Computed values

Substitutional N on the C site (site 2 of 2) in Hf₅C₃Sn₂ [C2/m] (sublattice concentration 1/9) was studied in PET-OMAD-S (machine-learned potential), where its substitutional energy equals -1.76 eV.
Within AM05, the (101̄0) Rh₂Ga₂Ge surface [P3̄m1] (film 10.7 angstroms in thickness) is found to have a mean density of states in a window of roughly ±0.2 eV centred on EF of 0.542 states/eV per atom.